an unsupported (010) nanosheet comprising 6 cationic layers of m-HfO$_2$ (P21/c) (1 O replaced by 2 F apiece on each surface per 26 Å² cell) was studied in LDA on r2SCAN+rVV10 geometries (remark: not checked against measurements), where its surface energy γ (mean of both faces, relative to the crystal and free HF and H2O at 0 K) equals 0.36 J/m², its E − E$_{ref}$ (ref.: bulk monoclinic P21/c with isolated HF and H$_2$O at 0 K) equals 98.8 meV per cation, its E$_{sub}$ per substitution of 2 F for one O on the pristine slab, using HF and producing H$_2$O (negative when energetically favoured) equals -2.257 eV and its unsigned vacuum potential jump ΔV$_{vac}$ between opposite faces equals 0.00 eV.
Within LDA on r2SCAN+rVV10 geometries, an unsupported (101) nanosheet comprising 5 cationic layers of t-ZrO$_2$ (P42/nmc) (indexed using lattice parameters 3.6, 3.6 and 5.2 Å, applied biaxial strain of -1.5%, nothing adsorbed) (remark: not checked against measurements) is found to have a surface energy γ (mean of both faces, relative to the equally strained crystal) of 1.28 J/m², an energy with respect to strain-free monoclinic bulk (P21/c) of 405.9 meV per cation, a bulk energy difference ΔE (equally strained parent crystal minus unstrained monoclinic P21/c) of 52.5 meV per cation and an unsigned vacuum potential jump ΔV$_{vac}$ between opposite faces of 0.00 eV.
Within PBEsol on r2SCAN+rVV10 geometries, a free-standing (101) film of 4 cation layers cut from tetragonal (P42/nmc) Hf0.5Zr0.5O2 (indexed on a 3.6 × 3.6 × 5.2 Å cell, Hf and Zr in alternate planes, bare) (remark: not checked against measurements) is found to have a surface energy γ (mean of both faces) of 1.21 J/m², an energy measured from that of the bulk P21/c monoclinic structure of 533.6 meV per cation, a parent-crystal ΔE vs. bulk monoclinic (P21/c) of 106.6 meV per cation and an unsigned vacuum potential jump ΔV$_{vac}$ between opposite faces of 0.02 eV.